DFT results

| crystal | symmetry | case | method | remark | result |
|---|---|---|---|---|---|
| wurtzite BeO | #186 | diffusion of interstitial Au, path: the lowest for long-range travel within one plane, charge +1 | PBEsol | not checked against measurements | activation energy for migration 1.13 eV |
| VN | #187 | diffusion of interstitial Sn | PBEsol on r2SCAN geometries | not checked against measurements | migration energy in the (001) plane 2.14 eV; highest saddle-point energy along the Sn diffusion path relative to bulk Sn 17.96 eV |
| RuTi | Pm-3m | Mn migration by the vacancy mechanism, on Ru's site, paired with a vacancy of Ru | PBEsol on r2SCAN geometries | not checked against measurements; an upper bound; activation energies built on it missed their lab check | barrier to long-range 3D migration 4.16 eV; maximum saddle-point energy of the dopant-moving jumps, with the lowest dopant–vacancy pair as zero 3.56 eV |
| diffusion of the pair of substitutional P and a vacancy on Ru sites along the Σ9 (221)[1-10] symmetric tilt grain boundary in CsCl-type RuAl | - | - | PBEsol | not checked against measurements; the defect's lowest form includes an antisite, and might come apart; a path might leave an antisite behind | migration barrier Em, [1-10] direction 2.27 eV; migration barrier Em, [11-4] direction 3.06 eV; migration barrier along the easiest direction, referenced to bulk -0.22 eV; migration barrier in the easiest direction minus the bulk's, plus the segregation energy -2.95 eV |